| crystal | symmetry | case | theory | E<sub>surf</sub> [J/m2] | experimental value |
|---|---|---|---|---|---|
| SrRu<sub>2</sub>As<sub>2</sub>(100) | I4/mmm | 4.2-Å-thick slab | PET-OMat-S (machine-learned potential) | 1.3 | - |
| Au<sub>3</sub>Mg<sub>2</sub>(0001) | P-3m1 | 5.6-Å-thick slab | DFT-PBEsol | 0.8 | - |
| TiSi(100) | Cmmm | 9.0-Å-thick slab | PET-OMAD-S (machine-learned potential) | 1.7 | - |
| Os | P63/mmc | (0001) surface, 13.0 Å film | DFT-PBE | 3.0 | - |
| tsumgallite (HGaO<sub>2</sub>) | - | (010)-oriented surface, 7.4-Å-thick slab | MACE-MPA-0 (machine-learned potential) | 1.2 | - |
| KScBr<sub>4</sub>(010) | Cmmm | 10.6-Å-thick slab | DFT-PBEsol | 0.1 | - |
| WC(10-10) | P6<sub>3</sub>mc | 10.8-Å-thick slab | DFT-PBE | 1.7 | WC (P-6m2): mean surface energy 2.8 J/m² |
| KCrS<sub>2</sub>(11-20) | R-3m | 7.2-Å-thick slab | DFT-PBEsol | 0.6 | - |